polar o-phase (Pca21) Hf0.5Zr0.5O2 (010) film with 6 layers of metal ions and vacuum on both sides, polar axis c, Hf and Zr in alternate planes, 2×1 cell, bare, doped with 2 Gd for Hf and 1 O vacancy per 53 Å² cell, dopants in the outermost cation layer; LDA on r2SCAN+rVV10 geometries (remark: the same calculation in r2SCAN+rVV10 missed its lab check; the doped film is only metastable with the dopants in the middle; includes a rearrangement of a face with the dopants in the middle); segregation energy from the film's middle (negative if favorable): -0.057 eV per Gd